- Ag₄IrCu (I422): hybrid DFT (HSE06) density of states within about 0.2 eV of the Fermi energy 0.262 states/eV per atom
- Sn₅C (P3m1): DFT (r2SCAN) density of states within about 0.2 eV of the Fermi energy 0.238 states/eV per atom, direction-averaged Drude plasma frequency 2.144 eV, bare in-plane plasma frequency ωp,ab 2.360 eV, c-axis unscreened plasma energy 1.630 eV, ρ × λ (directional average) 60.77 10⁻¹⁶ Ω m², in-plane ρ0 × λ (⊥ c) 52.59 10⁻¹⁶ Ω m²